Simulation summary

LDA gives PbGeO3 (Cm) (+2% uniaxial strain along [100], other dimensions held) an average nearest-neighbour interatomic distance of 1.912 angstrom, a minimum distance from O to its nearest neighbors of 1.741 angstrom and a first-shell O bond distance (max.) of 2.160 angstrom.